Simulation summary

Nb2In5 in P4/mbm, (100) surface, 10.0 Å film / PBEsol / surface energy: 1.5 J/m^2
vanadium aluminum carbide (V2AlC) in R3m, no. 160, (11-20) surface, 4.3 Å slab / r2SCAN+D3(BJ)-ATM / surface energy: 3.0 J/m^2
KScSe2 in R3m, (11-20) surface, 13.8 Å film / mBEEF (remark: doubtful: it includes the strain energy of another functional's geometry) / surface energy: 0.5 J/m^2
In2Al3P4Sb in R3m, (11-20) surface, 6.1 Å film / r2SCAN / surface energy: 0.8 J/m^2
intermetallic Ta4FeCo (100) in I422, no. 97, 6.0 Å slab / EAM (force field) / surface energy: 2.5 J/m^2
Au3O4 in P21/c, (001) surface, 8.1 Å film / r2SCAN+rVV10 / surface energy: 1.6 J/m^2
KBrF6 (11-20) in R-3m, no. 166, 11.5 Å slab / PBEsol / surface energy: 0.1 J/m^2
tungsten aluminum oxide (WAlO4) in Cmmm, no. 65, (010) surface, 10.0 Å slab / PET-OMat-S (machine-learned potential) / surface energy: 0.8 J/m^2